Computed values

Compound & Case & Theory & Work function [eV] \\
\hline
MoPt2-type VPt$_{2}$(010) surface & 9.4 Å thick & DFT (PBEsol) & 4.87 \\